HSE06 hybrid DFT run on a Si vacancy near the interface of HfSiO4 on Si(001), 1.8 Å into the Si from interface 1, the upper (001) face of Si against HfSiO4, at a site bonded to 4 Si (remark: one site in one model; a nearby site is lower; a lower state of another sort isn't counted; the defect moves or rebonds away from this site; this method missed its lab check) finished: vertical level above valence band of Si (charge +2 to +1) = 0.23 eV, relaxation energy after the vertical transition (charge +2 to +1) = 0.22 eV, mass-weighted displacement ΔQ between the charge states (+2/+1) = 2.6 amu^½ Å
HSE06 hybrid DFT run on V_Si near the Si3N4/Si(111) interface, 3.7 Å into the Si from interface 1, at a site bonded to 4 Si (remark: one site in one model; the defect moves or rebonds away from this site; this method missed its lab check) finished: vertical level above valence band of Si (charge 0 to -1) = 1.10 eV, relaxation energy after the vertical transition (charge 0 to -1) = 0.19 eV, vertical level above valence band of Si (charge -1 to 0) = 0.74 eV, relaxation energy after the vertical transition (charge -1 to 0) = 0.18 eV, mass-weighted displacement ΔQ between the charge states (0/-1) = 2.1 amu^½ Å